Formula & Symmetry & Functional & Formation energy [eV atom⁻¹] \\
\hline
Sr2Si3O8 & P21/c & DFT-r2SCAN & -3.19 \\